DFT results

O2 molecule at an interstitial site in amorphous InGaZnO with an In:Ga:Zn ratio of 5:1:3, next to a void, where at charge 0 it settles as triplet-state O2, both O atoms lacking metal bonds, Fermi level at the bottom of the conduction band, O2 gas as the reference state
functional: DD-PBE0
remark: a learned potential made the glass; not checked against measurements, and a related check on crystals missed; without dispersion; one site in one model
formation energy (charge 0): 0.76 eV
formation energy (charge -1): 0.33 eV
formation energy (charge -2): 0.29 eV